formula  method  remark  reaction enthalpy at 298 K [kJ/mol]
metathesis reaction Si(CH3)2(OCH3)2 + Al(CH3)3 → Si(CH3)3(OCH3) + Al(CH3O)(CH3)2 in the gas phase  PBE0-D3(BJ)//ωB97X-D3(BJ)  not checked against measurements  -27.5